Simulation summary

* pristine GaN(10-10) after adsorption of 6.1 HBr/nm², 0.99 nm² slab cell: rev-vdW-DF2//r2SCAN+rVV10 shift of the vacuum level from the unmodified surface (against the potential deep in the slab) 1.30 eV